First-principles data

[r²SCAN] Nb6O [#12]: enthalpy of formation = -0.62 eV/atom